DFT results

According to PBEsol+D3, InBAsP (I2<sub>1</sub>2<sub>1</sub>2<sub>1</sub>) (remark: doubtful: it includes the strain energy of another functional's geometry) has an energy of mixing from InBAs2 and InBP2 in the P-4m2 structure of -0.505 meV/atom.